Computed values

Formula & Symmetry & Method & Result \\
\hline
MgGeZn₂O₄ & Cm, No. 8 & MACE-MPA-0 (machine-learned potential) & bulk modulus B 93 GPa \\
PbSrTi2O6 & Fm-3m & SevenNet-0 (machine-learned potential) & volume 12.4 Å3/atom \\